DFT results

crystal  symmetry  theory  result
Ni$_3$SnTeO$_8$  R$\bar{3}$m  r2SCAN+U  density 5.87 g/cm³; energy above competing phases 413 meV/atom; states at Fermi level 0.34 per eV per atom
ordered Ba$_{0.4}$Ca$_{0.6}$O  C2/m  r²SCAN  density 4.69 g/cm³; energy above competing phases 60 meV/atom; cohesive energy 5.43 eV/atom
Al2MoO6  P1  r²SCAN  density 3.17 g/cm³; cohesive energy 5.96 eV/atom
neodymium copper oxide (NdCuO$_3$)  Pbcm  r2SCAN+U  density 6.39 g/cm³; energy above competing phases 36 meV/atom